First-principles data

| formula | case | method | remark | quadrupole coupling C_Q of ²H [MHz] | field-gradient asymmetry η |
|---|---|---|---|---|---|
| amorphous InGaZnO4 (cooled at 3 K/ps) | H atom (neighbours Ga at 1.65 Å (which has 3 O), In at 2.02 Å (5 O); nearest O at 2.58 and 2.66 Å) at an O vacancy holding one H (charge +1; as H on metal; the missing O was bonded to 2 In and 1 Ga; nearest metals Ga at 1.9 Å, In at 2.0 Å, In at 2.4 Å, Ga at 3.3 Å and Zn at 3.4 Å) | DFT (r2SCAN) | such values missed their lab check, which had only other elements; a learned potential made the glass | 0.065 | 0.34 |